Simulation summary

DFT (PBEsol) run on ScHfO2 (P63/mmc, No. 194) finished: density of states within about 0.2 eV of the Fermi level = 0.393 states/eV per atom
DFT (r2SCAN) run on BaPbNb2O6 (Fm-3m, No. 225), at 7.5 GPa finished: density of states within about 0.2 eV of the Fermi level = 0.299 states/eV per atom
DFT (r2SCAN) run on MgPtPdAl (F-43m, No. 216) finished: density of states within about 0.2 eV of the Fermi level = 0.361 states/eV per atom, mean Fermi velocity = 9.184 10⁵ m/s, Drude plasma energy (mean over directions) = 7.838 eV, resistivity times mean free path, ρλ (mean over directions) = 8.230 10⁻¹⁶ Ω m²
hybrid DFT (HSE06) run on TiNb2Ru5Al2 (P4/mmm, No. 123) finished: density of states within about 0.2 eV of the Fermi level = 0.209 states/eV per atom
DFT (PBEsol) run on AgVGe (P4/nmm, No. 129), on the lattice of MgVGe finished: density of states within about 0.2 eV of the Fermi level = 0.957 states/eV per atom, Drude plasma energy (mean over directions) = 4.184 eV, Drude plasma energy (in the basal plane) = 4.643 eV, Drude plasma energy (along c) = 3.068 eV, resistivity times mean free path, ρλ (mean over directions) = 10.26 10⁻¹⁶ Ω m², resistivity times mean free path, ρλ (in the basal plane) = 8.495 10⁻¹⁶ Ω m²
optB88-vdW run on ZrW2Mo5 (I4/mmm) finished: density of states within about 0.2 eV of the Fermi level = 0.550 states/eV per atom
TM run on C54 titanium disilicide (Fddd, No. 70) finished: density of states within about 0.2 eV of the Fermi level = 0.360 states/eV per atom
DFT (r2SCAN) run on Sc3Ir2In (P4/mmm) finished: density of states within about 0.2 eV of the Fermi level = 0.339 states/eV per atom, Drude plasma energy (mean over directions) = 3.727 eV, Drude plasma energy (in the basal plane) = 3.430 eV, Drude plasma energy (along c) = 4.260 eV, resistivity times mean free path, ρλ (mean over directions) = 21.42 10⁻¹⁶ Ω m², resistivity times mean free path, ρλ (in the basal plane) = 26.40 10⁻¹⁶ Ω m²
r2SCAN+D3(BJ)+SOC run on ZrVS4 (Cm, No. 8) finished: density of states within about 0.2 eV of the Fermi level = 0.333 states/eV per atom, largest spin moment on one atom = 1.124 μB, largest orbital moment on one atom, in size = 0.010 μB
DFT (LDA) run on Ti3GaC (Cmcm, No. 63) finished: density of states within about 0.2 eV of the Fermi level = 0.717 states/eV per atom
DFT (PBEsol) run on Ti3Sn (Pm-3m, No. 221) finished: density of states within about 0.2 eV of the Fermi level = 1.458 states/eV per atom, mean Fermi velocity = 1.908 10⁵ m/s
r2SCAN+SOC run on γ''-NbNi3 (I4/mmm), +1% uniaxial strain along [110] finished: density of states within about 0.2 eV of the Fermi level = 0.401 states/eV per atom, mean Fermi velocity = 4.163 10⁵ m/s, energy relative to the unstrained cell = 0.997 meV/atom, uniaxial stress, positive in tension = 2.616 GPa
DFT (r2SCAN) run on Hf2AlC (R-3m, No. 166) finished: density of states within about 0.2 eV of the Fermi level = 0.256 states/eV per atom, mean Fermi velocity = 6.052 10⁵ m/s, Drude plasma energy (mean over directions) = 4.291 eV, Drude plasma energy (in the basal plane) = 5.009 eV, resistivity times mean free path, ρλ (mean over directions) = 18.70 10⁻¹⁶ Ω m², resistivity times mean free path, ρλ (in the basal plane) = 13.77 10⁻¹⁶ Ω m²
optB88-vdW run on LaPdAs2 (R-3m, No. 166) finished: density of states within about 0.2 eV of the Fermi level = 0.637 states/eV per atom, mean Fermi velocity = 3.484 10⁵ m/s
hybrid DFT (HSE06) run on HfWAu8 (Cmmm) finished: density of states within about 0.2 eV of the Fermi level = 0.372 states/eV per atom
HSEsol run on Hf2GaC (P63/mmc) finished: density of states within about 0.2 eV of the Fermi level = 0.214 states/eV per atom